Calculated properties

compound  system  method  remark  only stable charge state within the gap of amorphous Si3N4 [e]
an O vacancy near the interface of SiO2 on Si3N4 (model 2)  5.4 Å into the amorphous SiO2 from interface 1, at a site bonded to 2 Si  r2SCAN  one site in one model; shallow levels aren't counted  0.00